Computed values

In3Al2N2P3 (space group R3m), +1.2% uniaxial strain parallel to [1-100] by HSE06 => volume 19.3 Å³/atom
Pt2SeS (space group Fmmm), -2.25% uniaxial strain parallel to [100] by rev-vdW-DF2 (remark: without LO-TO splitting) => highest zone-center phonon frequency 386 cm-1